Simulation summary

## t-HfO$_2$:La (P42/nmc) with 6.25% La on the cation sublattice and 1.56% charge-compensating V_O on the O sublattice, coherent with the (111) plane of the polar phase at -3% biaxial strain, in its own most stable orientation, one SQS supercell (Hf$_{30}$La$_2$O$_{63}$)
r²SCAN+rVV10 results
remark: this method missed its lab check; the tetragonal cell is distorted, and is tetragonal only on average
energy relative to the polar orthorhombic Pca2_1 film: -10.3 meV per formula unit

## t-Hf$_{0.5}$Zr$_{0.5}$O$_2$:Ba (P42/nmc) with 3.12% Ba on the cation sublattice and 1.56% charge-compensating V_O on the O sublattice, coherent with the (111) plane of the polar phase at +2% biaxial strain, in its own most stable orientation, one SQS supercell (Zr$_{16}$Hf$_{15}$BaO$_{63}$)
r2SCAN results
remark: the same calculation in r2SCAN+rVV10 missed its lab check; the tetragonal cell is distorted, and is tetragonal only on average
energy relative to the polar orthorhombic Pca2_1 film: 36.8 meV per formula unit

## antipolar orthorhombic (Pbca) ZrO2 with La on 12.5% of the cation sites and compensating vacancies on 3.12% of the O sites, clamped to the polar phase's (111) plane at 0% biaxial strain, in its own lowest orientation, one quasi-random Zr28La4O62 cell
r2SCAN results
remark: not checked against measurements; the polar phase is strongly distorted
energy relative to the polar orthorhombic Pca2_1 film: 3.3 meV per formula unit

## tetragonal (P42/nmc) Hf0.5Zr0.5O2 with Ce on 12.5% of the cation sites, clamped to the polar phase's (111) plane at -2% biaxial strain, in its own lowest orientation, one quasi-random Hf14Zr14Ce4O64 cell
r2SCAN results
remark: the same calculation in r2SCAN+rVV10 missed its lab check; the tetragonal cell is distorted, and is tetragonal only on average
energy relative to the polar orthorhombic Pca2_1 film: 9.2 meV per formula unit

## ZrO$_2$ with the monoclinic P21/c structure, Zn acceptors on 3.12% of the cation sublattice, O-site vacancies (1.56%) providing charge compensation, coherent with the (001) plane of the polar phase at -2% biaxial strain, in its own most stable orientation, one SQS supercell (Zr$_{31}$ZnO$_{63}$)
r2SCAN results
remark: not checked against measurements
energy relative to the polar orthorhombic Pca2_1 film: -39.3 meV per formula unit

## tetragonal (P42/nmc) ZrO2 with uncompensated vacancies on 1.56% of the O sites, clamped to the polar phase's (001) plane at -2% biaxial strain, in its own lowest orientation, Zr32O63 cell
r²SCAN+rVV10 results
remark: this method missed its lab check
energy relative to the polar orthorhombic Pca2_1 film: 13.3 meV per formula unit

## t-HfO$_2$:In (P42/nmc) with 6.25% In on the cation sublattice and 1.56% charge-compensating V_O on the O sublattice, coherent with the (001) plane of the polar phase at -2% biaxial strain, in its own most stable orientation, one SQS supercell (Hf$_{30}$In$_2$O$_{63}$)
LDA results
remark: the same calculation in r2SCAN+rVV10 missed its lab check; the tetragonal cell is distorted, and is tetragonal only on average
energy relative to the polar orthorhombic Pca2_1 film: 31.8 meV per formula unit

## antipolar Pbca phase of HfO$_2$ with Lu substituted on 6.25% of the cation sites and 1.56% of the O sites vacant for charge compensation, coherent with the (111) plane of the polar phase at 0% biaxial strain, in its own most stable orientation, one SQS supercell (Hf$_{30}$Lu$_2$O$_{63}$)
r²SCAN+rVV10 results
remark: not checked against measurements
energy relative to the polar orthorhombic Pca2_1 film: -15.3 meV per formula unit

## polar orthorhombic (Pca21) Hf0.5Zr0.5O2 with Ti on 12.5% of the cation sites, clamped to the polar phase's (111) plane at +2% biaxial strain, in its own lowest orientation, one quasi-random Hf14Zr14Ti4O64 cell
r²SCAN+rVV10 results
remark: not checked against measurements
energy relative to the polar orthorhombic Pca2_1 film: 0.0 meV per formula unit

## monoclinic (P21/c) Hf0.5Zr0.5O2 with Gd on 12.5% of the cation sites and compensating vacancies on 3.12% of the O sites, clamped to the polar phase's (001) plane at -2% biaxial strain, in its own lowest orientation, one quasi-random Hf14Zr14Gd4O62 cell
PBEsol results
remark: not checked against measurements
energy relative to the polar orthorhombic Pca2_1 film: -9.4 meV per formula unit

## antipolar Pbca phase of Hf$_{0.5}$Zr$_{0.5}$O$_2$ with Ba substituted on 6.25% of the cation sites and 3.12% of the O sites vacant for charge compensation, coherent with the (001) plane of the polar phase at +2% biaxial strain, in its own most stable orientation, one SQS supercell (Hf$_{15}$Zr$_{15}$Ba$_2$O$_{62}$)
r²SCAN+rVV10 results
remark: not checked against measurements
energy relative to the polar orthorhombic Pca2_1 film: -40.9 meV per formula unit

## P42/nmc tetragonal HfO$_2$ containing 12.5% titanium on the metal sites, coherent with the (001) plane of the polar phase at +2% biaxial strain, in its own most stable orientation, one SQS supercell (Hf$_{28}$Ti$_4$O$_{64}$)
PBEsol results
remark: the same calculation in r2SCAN+rVV10 missed its lab check; the tetragonal cell is distorted, and is tetragonal only on average
energy relative to the polar orthorhombic Pca2_1 film: 10.0 meV per formula unit

## antipolar orthorhombic (Pbca) Hf0.5Zr0.5O2 with uncompensated vacancies on 1.56% of the O sites, clamped to the polar phase's (111) plane at +2% biaxial strain, in its own lowest orientation, one quasi-random Hf16Zr16O63 cell
HSE06 on r²SCAN+rVV10 geometries results
remark: not checked against measurements
energy relative to the polar orthorhombic Pca2_1 film: -1.8 meV per formula unit

## antipolar o-HfO$_2$ (Pbca) with uncompensated V_O on 1.56% of O sites, Hf$_{32}$O$_{63}$ supercell in its lowest-energy orientation, clamped to the 0% biaxially strained (001) plane of the polar phase
HSE06 on r²SCAN+rVV10 geometries results
remark: not checked against measurements
energy relative to the polar orthorhombic Pca2_1 film: -12.3 meV per formula unit

## ZrO$_2$ with the monoclinic P21/c structure, La acceptors on 6.25% of the cation sublattice, O-site vacancies (1.56%) providing charge compensation, coherent with the (111) plane of the polar phase at 0% biaxial strain, in its own most stable orientation, one SQS supercell (Zr$_{30}$La$_2$O$_{63}$)
r²SCAN+rVV10 results
remark: not checked against measurements; the monoclinic phase is strongly distorted
energy relative to the polar orthorhombic Pca2_1 film: 59.4 meV per formula unit

## monoclinic (P21/c) ZrO2 with N on 3.12% of the anion sites and compensating vacancies on 1.56% of the O sites, clamped to the polar phase's (001) plane at -2% biaxial strain, in its own lowest orientation, Zr32O61N2 cell
HSE06 on r²SCAN+rVV10 geometries results
remark: not checked against measurements
energy relative to the polar orthorhombic Pca2_1 film: -53.0 meV per formula unit